Computed values

When a free-standing (-111) film of 6 cation layers cut from monoclinic (P21/c) ZrO2 (bare, doped with 2 N for O and 1 O vacancy per 44 Å² cell, dopants in the outermost cation layer) is calculated with one-shot HSE06 on r2SCAN+rVV10 orbitals and geometries (remark: not checked against measurements; the k-mesh can miss a band edge), the IE (dopant-side face) is 6.48 eV, the ionization energy at the surface far from the dopants is 7.37 eV, the EA (surface nearest the dopants) is 1.65 eV, the electron affinity of the far surface is 2.54 eV and the computed E$_{gap}$ (counting any surface states) is 4.8 eV.
When an isolated slab with 8 metal-atom layers built from bulk ferroelectric Pca21 HfO$_{2}$ in the (110) orientation (c as the polar axis, 1 O removed from each side per 36 Å² cell, 2 Cl added for every O removed) is calculated with one-shot HSE06 on r2SCAN+rVV10 orbitals and geometries (remark: this method missed its lab check; the k-mesh can miss a band edge), the depth of the bulk valence band maximum below the average of the two surface vacuum levels is 9.64 eV.
When an isolated slab with 6 metal-atom layers built from bulk ferroelectric Pca21 Hf$_{0.5}$Zr$_{0.5}$O$_{2}$ in the (001) orientation (polar axis c, Hf and Zr in alternate planes, with 1 × (3 O replaced by 2 N) on each face per 26 Å² cell, faces named by its polarization as cut) is calculated with one-shot HSE06 on r2SCAN+rVV10 orbitals and geometries (remark: not checked against measurements; the film left that phase as it relaxed, and what it became depends on the search; the k-mesh can miss a band edge), the ionization energy at the positive polar face is 7.27 eV, the ionisation energy I of the surface with negative bound charge is 7.05 eV, the electron affinity of the positive polar surface is 2.90 eV, the E$_{vac}$ − E$_{CBM}$ at the negative polar face is 2.68 eV and the computed E$_{gap}$ (counting any surface states) is 4.4 eV.